{"formula": "NaLi₅Bi₂", "sg": "P3m1", "xc": "PBEsol", "elastic Debye temperature [K]": 237.3}